Computed values

We ran DD-PBE0 on HSE06 geometries on the O–O complex (O_C–O_i) in 4H-carborundum (4H polytype, charge +1, spin 1/2, on the hexagonal site of C, about Cs symmetry, nucleus: C with 4 Si at 1.87 to 1.89 Å, 1.89 Å from the atom with the most spin) (remark: this charge is never the stable one) and found that its isotropic HFCC for ¹³C is 32.9 MHz, its b(¹³C) (where A∥ = a + 2b) is 5.49 MHz and its local spin population from Voronoi analysis is 0.067 electrons.